formula & symmetry & method & remark & enthalpy of formation [eV per atom] \\
\hline
Al3GaNPAs2 & Cm & r2SCAN & - & -0.66 \\
Sr2MgTe3 & P-3m1 & MS2 & - & -1.49 \\
C1 N5 Si3 Ti3 & P3m1 & PBEsol & - & -1.04 \\
Cu6 Mn1 Sc4 Ti1 & P-3m1 & BEEF-vdW & doubtful: it includes the strain energy of another functional's geometry & -0.13 \\
Cd1 O4 Zn3 & P-4m2 & RPA@r²SCAN & doubtful: it includes the strain energy of another functional's geometry & -1.57 \\
CaCrO3 & Pm-3m & optB88-vdW & not the ground state & -2.69 \\
Mn1 Pb3 Ru4 & I4/mmm & MACE-MPA-0 (machine-learned potential) & - & 0.39 \\
In1 O4 Ru1 & P21/c & LDA & doubtful: it includes the strain energy of another functional's geometry & -1.50 \\
O6 Pt1 Sr2 Ti1 & I4/m & WC & - & -2.57 \\
CdHg2Te3 & Cmc21 & PBEsol & - & -0.21 \\
Ca6 F6 O2 S1 & P-31m & rVV10 & - & -3.55 \\
Co4 Fe1 In5 & P4/mmm & PBEsol & - & 0.13 \\